gaseous P(NH2)(OtBu)2⁺ (doublet, cation of: aminobis(tert-butoxy)phosphine) was studied in ωB97X-D3(BJ), where its Hirshfeld charge of the phosphorus atom equals 0.52 e, its net charge on the amido ligand from Hirshfeld population analysis equals 0.15 e, its Hirshfeld charge on each tert-butoxo ligand equals 0.16 e, its Hirshfeld spin population on the P atom equals 0.54, its Hirshfeld spin density on the amido ligand equals 0.17 and its Hirshfeld spin population on each tert-butoxo ligand equals 0.14.